Task: estimate the r2SCAN meta-GGA result for the (211) face of L12 Ni3Ti (non-spin-polarized).
Answer: surface energy 2.71 J/m2

Task: estimate the r²SCAN+rVV10 result for the (10-10) surface of ZrNb5 (P-3m1).
Answer: workfunction 3.78 eV

Task: estimate the r²SCAN+rVV10 result for Hf2ScK6Te6Cl3 (P-31m, No. 162) (wavelength: 555, thickness: 200).
Answer: CIE a* 0.00, yellowness (b*) 12, C* 12, flat-surface solar absorptance 77 %, light transmittance τv of a layer of thickness 200 nm under daylight illumination 3 % and spectral bandwidth of optical hyperbolicity 0.60 eV

Q: What does r²SCAN+rVV10 give for the (0001) face of Sn4AsP3 (R-3, No. 148)?
A: The ionisation energy is 4.90 eV.

Task: estimate the HSE06 hybrid DFT result for Al3InLa4N8 (P3_121, No. 152).
Answer: calculated band gap in the presence of spin-orbit coupling 3.49 eV, density 5.89 g/cm3 and E_hull (compound itself excluded from the hull) 53 meV/atom

Q: What does HSE06 with independent particles give for Cs6Si43H6 (R32, No. 155) (wavelength: 193)?
A: The absorption coefficient α at λ = 193 nm from the HSE06 band structure is 175.19 per μm and the HSE06 high-frequency dielectric constant in the independent-particle approximation is 11.27.

Q: What does PBEsol, with the gap widened to HSE06's give for AgBS2 (I-42d, No. 122) (carriers: both)?
A: The ε∞ (scissor-corrected to the HSE06 gap) is 6.9 and the total (electronic + ionic) dielectric constant with the gap shifted to that of HSE06 is 9.1.

Q: What does r2SCAN meta-GGA give for Lu3NiC4 (Immm)?
A: The density is 10.50 g/cm3, the E_hull (compound itself excluded from the hull) is 93 meV/atom, the cohesion energy is 6.39 eV per atom and the DOS at EF is 0.23 per eV per atom.

Task: estimate the r2SCAN meta-GGA result for the (210) surface of Ba6Sn2NH (Fm-3m).
Answer: surface energy 0.56 J/m2

Task: estimate the r²SCANh result for Zn2I3Cl3 (C2, No. 5).
Answer: calculated electronic band gap 2.84 eV

Task: estimate the HSE06 hybrid DFT result for HfAl10Tl8Cs2Ge9O40 (P1, No. 1).
Answer: static relative permittivity 11.8

Q: What does r2SCAN meta-GGA give for Cu5Si3 (Pbam, No. 55)?
A: The magnetic moment per atom is 0.00 μB per atom.

Q: What does r2SCAN meta-GGA give for Hg2SiSe4 (P-42m)?
A: The modulus of rigidity (G) is 16 GPa and the Young's modulus is 41 GPa.

Q: What does perturbation theory (r²SCAN) give for RhBiTe (P2_13, No. 198) (temperature: 600, bands: hse06, carriers: holes, doping: 19)?
A: The ε∞ used in AMSET is 31.9.

Q: What does phonons at Γ and the response to a field (r²SCAN+rVV10) give for CuAg3Si2Te6 (P1, No. 1)?
A: The ε_static as supplied to AMSET is 14.0 and the effective polar optical phonon energy is 20 meV.

Q: What does Meep, on r²SCAN+U give for CuAgO2 (C2/m, No. 12)?
A: The 365 nm extinction ratio as a wire-grid polarizer is 11.4 dB and the wire-grid transmittance T at λ = 365 nm is 57 %.

Q: What does r²SCAN+rVV10 give for Y3SbTe6 (C2/m)?
A: The density is 5.51 g/cm3, the E_hull (compound itself excluded from the hull) is 72 meV/atom and the cohesion energy is 4.29 eV per atom.

Task: estimate the r2SCAN meta-GGA result for Ba2Si3Te2O12 (Fdd2, No. 43).
Answer: atomic volume 14.8 Å^3/atom

Task: estimate the r²SCAN+rVV10 result for AgCd2AlSe4 (I-42m).
Answer: lattice thermal conductivity along the a axis at 300 K from the Boltzmann transport equation with r2SCAN 1.61 W/m-K, κ_lat,b (300 K, BTE, r2SCAN) 1.61 W/m-K, r2SCAN BTE lattice thermal conductivity along c at 300 K 1.67 W/m-K, phonon MFP at 50% of cumulative κL at 300 K from the Boltzmann transport equation with r2SCAN 78.2 nm, mean κ_lat at 300 K with no phonon–isotope scattering (r2SCAN phonon BTE) 1.64 W/m-K and fractional four-phonon contribution to the inverse lifetime of heat-carrying phonons at 300 K from Boltzmann transport theory at the r2SCAN level 34.4 %

Q: What does Meep, on r²SCAN give for Zn2IrOs3Hf2 (Pn-3m, No. 224)?
A: The 365 nm extinction ratio as a wire-grid polarizer is 44.3 dB and the wire-grid transmittance T at λ = 365 nm is 61 %.

Task: estimate the r2SCAN meta-GGA result for AlCuGeSiAs4 (I-4, No. 82).
Answer: calculated electronic band gap 0.79 eV

Q: What does r2SCAN meta-GGA give for CrB-type VB (Cmcm, No. 63) (spin-orbit: if heavy)?
A: The electrical resistivity due to phonon scattering at 300 K in the direction of highest conductivity (r²SCAN plus any spin-orbit coupling correction) is 8.84 μΩ·cm, the ρ_max/ρ_min over directions (r2SCAN, SOC-corrected where applicable) is 1.52, the electrical resistivity due to phonon scattering at 77 K in the Ziman approximation, using r2SCAN with any correction for spin-orbit interaction is 0.36 μΩ·cm, the phonon-limited temperature coefficient of resistivity α (300 K) is 0.494 % per K, the Drude momentum relaxation time of electrons at 300 K in r2SCAN, with any spin-orbit coupling correction included is 28.2 fs and the bare plasma frequency from the r2SCAN functional, after any correction for spin-orbit effects is 4.15 eV.

Q: What does r2SCAN meta-GGA give for the (110) surface of CaNiH3 (Pm-3m) (no spin)?
A: The surface energy is 0.93 J/m2.

Task: estimate the Boltzmann equation in r²SCAN result for Al4AgY3Ba4O15 (P6_3mc, No. 186).
Answer: proportion of the phonon thermal conductivity due to interband tunnelling at 300 K in r2SCAN 47 %, r2SCAN Boltzmann-transport lattice thermal conductivity anisotropy (highest/lowest direction) at 300 K 1.24, worst-direction phonon thermal conductivity kph at 300 K (Boltzmann transport, r2SCAN) 1.09 W/m-K, r2SCAN average phonon linewidth-to-frequency ratio at 300 K 3.4 % and Tr(κL)/3 at 300 K from DFT (r2SCAN) and the Boltzmann transport equation 1.17 W/m-K